Computed values

| formula | space group | case | functional | d(Zr–N) of the most stretched bond at shear strain γ = 0% [angstrom] | d(Zr–N) of the most stretched bond at shear strain γ = 1.4% [angstrom] | d(Zr–N) of the most stretched bond at shear strain γ = 3.5% [angstrom] | d(Zr–N) of the most stretched bond at shear strain γ = 7% [angstrom] | d(Zr–N) of the most stretched bond at shear strain γ = 10.5% [angstrom] | d(Zr–N) of the most stretched bond at shear strain γ = 14% [angstrom] |
|---|---|---|---|---|---|---|---|---|---|
| ZrN (zirconium mononitride) | Fm-3m, cubic | under (111)[-1-12] shear, all other stress components relaxed | DFT-r2SCAN | 2.293 | 2.306 | 2.325 | 2.358 | 2.395 | 2.434 |